{"compound": "an α-In2Se3-type monolayer of AlInS3 (S-Al-S-In-S from the bottom)", "system": "the polar form is the one with its fourfold metal below, in a form with sixfold metals and the middle anion off-centre, on its own relaxed lattice", "method": "PBEsol", "remark": "not checked against measurements", "energy relative to the polar form [meV per 5-atom cell]": 21.64}